Calculated properties

Task: estimate the HSE06 result for HgGa₄Sb₄Te (R3m, rhombohedral).
Answer: volume 30.1 Å³ per atom